Formula; Space group; System; Theory; Remark; CBM effective mass [m0]
Al3 As2 In1 P2; P3m1; -1.5% axial strain along [112̄0] at fixed cross-section; r2SCAN meta-GGA; -; 0.38
C2H6IN; Pbca; -; optB88-vdW; -; 2.42
Bi2 Ni1 Ru1 Ti2; I4̄2d; -; HSE06 hybrid DFT; -; 0.74
As1 Ga3 S2 Se1; Cm; -; r2SCAN meta-GGA; -; 0.37
Ag2 Ra1 Se4 Si1; I222; -; GGA-PBEsol; -; 0.20
Cu2 S2 Se2 Si1 Zn1; Fmm2; under 8 GPa; GGA-PBEsol; -; 0.17
orthorhombic L-cysteine (C₃H₇NO₂S); -; -; r2SCAN+D3(BJ)-ATM; -; 2.46
Cd1 Hg4 Mg1 S6; Cm; ε_[100] = +0.8%, uniaxial; GGA-PBEsol; -; 0.05
CsCl-type SrS; -; under 4.5 GPa; GGA-PBEsol; -; 0.30
H5 In1 K2; P4/mmm; -; vdW-DF-cx; -; 0.40
Cu1 S1 Te1 Y1; R3̄m; -; rev-vdW-DF2; -; 0.66
Cd1 Hg1 Mg1 Te4 Zn1; Pmm2; ε_[010] = -1%, uniaxial; GGA-PBEsol; -; 0.07
B2 Ga1 Lu1 O6; R3̄; -; HSE06 hybrid DFT; -; 0.57
PF5; P4/n; -; optB88-vdW; -; 1.12
Cd1 Ge1 O6 Te1; P312; -; GGA-PBEsol; -; 0.25
C₁₈H₈Se₄; P2₁/c; constrained to the C₁₈H₈S₄ lattice; TASK; -; 2.62
In2SnF4; I4/mmm; -; r2SCAN+rVV10; -; 0.27
Cl4 Ge1; C2/c; -; rev-vdW-DF2; -; 1.03
Ba2 H3 N3 Sr4; C2/m; (010) biaxial strain, ε = +1%; HSE06 hybrid DFT; -; 0.59
ordered In₀.₅Ga₀.₅F₃; R3̄; -; MN15-L; -; 0.45
K2NiF4-type Sr₂SnO₄; I4/mmm; under 3 GPa; vdW-DF-cx; -; 0.36
Ba2 Li2 S5 U1; C2/m; -; optB88-vdW+U+SOC; -; 0.42
Mg1 Po1; F4̄3m; -; SCAN+rVV10; -; 0.10
rhombohedral Lu₆MoO₁₂; -; -; r2SCAN meta-GGA; doubtful; 2.99